r2SCAN+U, at the ground state's structure predicts that SrBrCl [Pnma] has a Eu²⁺ 5d level depth below the CBM (est.) of 0.69 eV.